[DFT-HSE06] threefold vacancy in HfO2 at Δμ(O) = −3.7 eV: defect relaxation energy for the first captured electron = 1.28 eV, optical depth of the first trapped electron = 3.38 eV, E_B = 0.000 eV